DFT results

| Formula | Case | Functional | Remark | Result |
|---|---|---|---|---|
| bare Pt(111) surface | ordered monolayer of the alcohol C12H26O (R-OH → RO* + ½ H2, R = dodecyl), surface density 3.75 molecules per nm², 1 in each cell | rev-vdW-DF2 | this kind of calculation missed its lab check; such changes were mostly too negative | ΔWF upon coating -1.12 eV |
| bare tetragonal SrTiO3(001), SrO-ended | ordered monolayer of the alcohol C10H5F17O (R-OH → RO* + H*, R = 1H,1H,2H,2H-perfluorodecyl, H* on a surface anion), surface density 3.3 molecules per nm², 1 in each cell | rev-vdW-DF2 | this kind of calculation missed its lab check; such changes were mostly too negative | vacuum level shift ΔE_vac on coating, excluding band bending 2.32 eV |
| bare (10-10)-oriented GaN surface | ordered monolayer of the carboxylic acid C13H26O2 (R-COOH → RCOO* + H*, R = dodecyl, H* on a surface anion), surface density 3.04 molecules per nm², 1 in each cell | rev-vdW-DF2 | this kind of calculation missed its lab check; such changes were mostly too negative | vacuum level shift ΔE_vac on coating, excluding band bending -1.27 eV |
| bare rutile TiO2(110) | ordered monolayer of the alcohol C8H18O (R-OH → RO* + H*, R = octyl, H* on a surface anion), 2.61 molecules per nm², 1 per cell | optB88-vdW on rev-vdW-DF2 geometries | this kind of calculation missed its lab check; sensitive to the slab's thickness; such changes were mostly too negative | vacuum level shift ΔE_vac on coating, excluding band bending -1.34 eV |
| rutile SnO2, clean (110) surface | ordered monolayer of the carboxylic acid C13H26O2 (R-COOH → RCOO* + H*, R = dodecyl, H* on a surface anion), surface density 3.11 molecules per nm², 2 in each cell | r²SCAN+rVV10 on rev-vdW-DF2 geometries | this kind of calculation missed its lab check; sensitive to the slab's thickness; such changes were mostly too negative | vacuum level shift ΔE_vac on coating, excluding band bending -1.79 eV |
| bare Ru(0001) surface | ordered monolayer of C6H6O (R-OH → RO* + ½ H2, R = phenyl), surface density 3.97 molecules per nm², 2 in each cell | BEEF-vdW on rev-vdW-DF2 geometries | this kind of calculation missed its lab check; such changes were mostly too negative; a ring has leant over, and binds through its carbons | ΔWF upon coating -0.81 eV |
| bare (1-102) surface of α-Al2O3 | ordered monolayer of the thiol C8H18S (R-SH → RS* + H*, R = octyl, H* on a surface anion), surface density 2.74 molecules per nm², 2 in each cell | rev-vdW-DF2 | this kind of calculation missed its lab check; such changes were mostly too negative | vacuum level shift ΔE_vac on coating, excluding band bending 0.01 eV |
| bare β-Ga2O3(010) | ordered monolayer of the alcohol C18H38O (R-OH → RO* + H*, R = octadecyl, H* on a surface anion), 4.37 molecules per nm², 3 per cell | rev-vdW-DF2 | this kind of calculation missed its lab check; such changes were mostly too negative | vacuum level shift ΔE_vac on coating, excluding band bending -1.81 eV |
| bare Al(111) surface | ordered monolayer of the sulfonic acid C6H6O3S (R-SO3H → RSO3* + ½ H2, R = phenyl), surface density 4.84 molecules per nm², 2 in each cell | optB88-vdW on rev-vdW-DF2 geometries | this kind of calculation missed its lab check; such changes were mostly too negative; noisy by about 0.05 eV; a thicker slab binds a little more weakly | ΔWF upon coating -1.96 eV |
| bare (-111) surface of the monoclinic polymorph of ZrO2 | ordered monolayer of the carboxylic acid C12H25NO2 (R-COOH → RCOO* + H*, R = 11-aminoundecyl, H* on a surface anion), surface density 2.25 molecules per nm², 1 in each cell | optB88-vdW on rev-vdW-DF2 geometries | this kind of calculation missed its lab check; such changes were mostly too negative | vacuum level shift ΔE_vac on coating, excluding band bending -0.68 eV |
| bare Ta(110) surface | ordered monolayer of the carboxylic acid C12H24O2 (R-COOH → RCOO* + ½ H2, R = undecyl), surface density 5.21 molecules per nm², 2 in each cell | BEEF-vdW on rev-vdW-DF2 geometries | this kind of calculation missed its lab check; such changes were mostly too negative; a carboxylate has bent over, and binds through its carbon too | ΔWF upon coating -1.17 eV |
| Si(110), with one H on each top Si atom | ordered monolayer of the alkyne C12H5F17 (Si-H* + R-C≡CH → Si-CH=CHR*, R = 1H,1H,2H,2H-perfluorodecyl), 3.19 molecules per nm², 2 per cell | r²SCAN+rVV10 on rev-vdW-DF2 geometries | this kind of calculation missed its lab check; such changes were mostly too negative | vacuum level shift ΔE_vac on coating, excluding band bending 0.26 eV |